Computed values

Compound & Functional & Remark & Shortest bond from adsorbate Rh to surface Rh [angstrom] & d_min(C–Rh), adsorbate C to surface Rh [angstrom] & r_max(C–C), adsorbate-internal bonds [angstrom] & d_max(Rh-C) within the adsorbate [angstrom] & d_max(Rh-H) within the adsorbate [angstrom] & d_max(C-H) within the adsorbate [angstrom] \\
\hline
Rh(cyclo[CH2CHCHCHCHCH])(EtCp) at Rh(100) & rev-vdW-DF2 & an adsorbate's ring lies on the surface, and has nearly left its metal; some starts fell apart, so it may be short-lived & 2.55 & 2.09 & 1.53 & 2.50 & 1.98 & 1.18 \\